Computed values

| formula | symmetry | method | remark | longitudinal sound velocity v_l (polycrystalline) [km/s] | speed of sound (shear waves, polycrystal) [km/s] | Debye temperature Θ_D from the average sound velocity [K] |
|---|---|---|---|---|---|---|
| cubic Ba2RuBiO6 | Fm-3m | MACE-MPA-0 (machine-learned potential) | not the ground state | 5.129 | 2.585 | 343.6 |